Computed values

1T-tantalum(IV) selenide, +1% uniaxial strain along [1-100]; GGA-PBEsol; D(E) averaged from about 0.2 eV below to about 0.2 eV above EF 0.540 states/eV per atom; average Fermi velocity 5.064 10⁵ m/s
ZrAuCuIn (F-43m), on the lattice of ZrIrCuIn; AM05; D(E) averaged from about 0.2 eV below to about 0.2 eV above EF 0.348 states/eV per atom; average Fermi velocity 6.581 10⁵ m/s
Ni3S (Cmcm), +4.5% biaxial strain in the (001) plane; r²SCAN; D(E) averaged from about 0.2 eV below to about 0.2 eV above EF 1.065 states/eV per atom; strain-induced change in total energy 26.73 meV per atom; mean biaxial stress (tension positive) 7.995 GPa
CuSn2 (I4/mcm), on the lattice of AgSn2; GGA-PBEsol; D(E) averaged from about 0.2 eV below to about 0.2 eV above EF 0.438 states/eV per atom
GaMg6Zn (I4/mmm); LAK; D(E) averaged from about 0.2 eV below to about 0.2 eV above EF 0.339 states/eV per atom
B2Mo2Pt (Immm); HSE06; D(E) averaged from about 0.2 eV below to about 0.2 eV above EF 0.338 states/eV per atom
CNNbZr (R3m), on the lattice of VZrCN; GGA-PBEsol; D(E) averaged from about 0.2 eV below to about 0.2 eV above EF 0.295 states/eV per atom; average Fermi velocity 7.506 10⁵ m/s
PdRh2Zn3 (P4/mmm); LDA; D(E) averaged from about 0.2 eV below to about 0.2 eV above EF 0.426 states/eV per atom
Ta2ZrV2N5 (P3m1); GGA-PBEsol; D(E) averaged from about 0.2 eV below to about 0.2 eV above EF 0.252 states/eV per atom; polycrystalline shear modulus in the Voigt-Reuss-Hill approximation 218.8 GPa; isotropic Young's modulus in the Voigt–Reuss–Hill (VRH) scheme 534.9 GPa; elastic stiffness coefficient c11 585.4 GPa; elastic stiffness coefficient c12 188.3 GPa; elastic stiffness coefficient c13 135.4 GPa
CLaMo2Si2 (P4/mmm), +0.8% uniaxial strain along [110]; r²SCAN; D(E) averaged from about 0.2 eV below to about 0.2 eV above EF 0.441 states/eV per atom; strain-induced change in total energy 0.827 meV per atom; σ_uniaxial (tensile > 0) 2.039 GPa
PtTe (R3m); HSE06; D(E) averaged from about 0.2 eV below to about 0.2 eV above EF 0.357 states/eV per atom
OsO2 (P42/mnm), +3.6% shear strain between [110] and [001]; r2SCAN+SOC; D(E) averaged from about 0.2 eV below to about 0.2 eV above EF 0.393 states/eV per atom; strain-induced change in total energy 4.807 meV per atom; shear stress component 4.004 GPa